DFT results

[r2SCAN] RbHS [No. 11]: unit-cell edge length a = 4.594 angstrom, lattice parameter b = 5.134 angstrom, c = 6.900 angstrom, crystallographic density Dx = 2.469 g/cm³, mean NN distance = 1.918 angstrom, ∠(a, c) of the conventional cell = 101.6 °